DFT results

[VASP (PBEsol, Makov-Payne)] fourfold-coordinated vacancy adjacent to Sn in HfO2 at Δμ(O) = −2 eV: depth of the first electron = 2.02 eV, relaxation energy of the first electron = 1.39 eV, optical depth of the first electron = 3.41 eV
[VASP (HSE06 single points, Freysoldt)] fourfold-coordinated vacancy in Y2O3 at Δμ(O) = −3 eV: depth of the first electron = 2.71 eV, relaxation energy of the first electron = 0.970 eV, optical depth of the first electron = 3.68 eV, binding energy = 0.000 eV